First-principles data

compound & symmetry & theory & net moment [μB/atom] \\
\hline
Li$_3$Hg$_2$Re$_3$O$_{12}$ & I$\bar{4}$m2 & r²SCAN & 0.00 \\